Calculated properties

* interstitial O in a non-crystalline In-Ga-Zn mixed oxide (In:Ga:Zn = 1:4:1 by moles of metal), site relaxing to a peroxide at q = 0, d(O–Ga) = 1.96 Å and d(O–In) = 2.28 Å on the first O, d(O–Ga) = 1.97, 2.11 Å on the second: DD-PBE0 (remark: a learned potential made the glass; not checked against measurements, and a related check on crystals missed; a single hole may be bound too weakly; one site in one model) effective correlation energy U -1.37 eV
* nitrogen incorporated in place of oxygen in an amorphous Ga-Zn-O network (Ga-to-Zn ratio of 1 to 5), O site, d(Ga–O) = 1.80, 1.82 Å and d(Zn–O) = 1.96 Å in the defect-free cell: HSE06 (relaxed in HSE06) (remark: a learned potential made the glass; not checked against measurements, and a related check on crystals missed; one site in one model; includes a lasting rearrangement of the glass) effective correlation energy U 0.98 eV
* O_i near the a-Al2O3/a-InGaZnO4 interface, d = 2.3 Å from interface 1 into a-InGaZnO4, bonding: 2 O (q = +2), 2 Ga + 1 Zn (q = -2): r²SCAN (remark: one site in one model; the defect moves or rebonds away from this site; not converged with the cell's size; the same calculation in HSE06 missed its lab check) effective correlation energy U (charge 0) 0.86 eV
* substitutional nitrogen impurity (N_O) in amorphous In-Ga-Zn-O of composition In:Ga:Zn = 1:1:2, at the oxygen position bound to zinc at 1.96, 1.97 and 2.12 Å and to indium at 2.17 Å before defect formation: DD-PBE0 (remark: a learned potential made the glass; not checked against measurements, and a related check on crystals missed; a single hole may be bound too weakly; one site in one model) effective correlation energy U 0.98 eV
* O-site N dopant in a-InGaZnO4, O site with initial bond lengths O–Ga = 1.88 and 1.96 Å, O–Zn = 2.08 Å, O–In = 2.28 Å: HISS (remark: a learned potential made the glass; not checked against measurements, and a related check on crystals missed; a single hole may be bound too weakly; one site in one model) effective correlation energy U -0.77 eV
* missing O atom near the interface of amorphous ZrO2 with amorphous Al2O3, a-Al2O3 side, 5.2 Å from interface 2, site with 3 Al nearest neighbors: HSE06 (remark: one site in one model; a lower structure may be missing; this method missed its lab check) effective correlation energy U (charge +1) -0.58 eV
* H_i near the SiO2/Si-strained Si0.75Ge0.25(001) interface, d = 0.9 Å from interface 2 into Si0.75Ge0.25, q = +1: 2 Si neighbours, q = -1: 1 Si neighbours: r²SCAN (remark: one site in one model; the same calculation in HSE06 missed its lab check) effective correlation energy U (charge 0) -0.24 eV
* self-localized holes in the peroxide configuration (q = +2) in an amorphous In-Ga-O network with 3 In to every 1 Ga, on atoms at most a few Å from an O site at the VB maximum, starting bond distances to Ga/In/In = 1.82/2.06/2.10 Å: r²SCAN (remark: a learned potential made the glass; not checked against measurements, and a related check on crystals missed; a single hole may be bound too weakly; one site in one model; includes a lasting rearrangement of the glass) effective correlation energy U -0.45 eV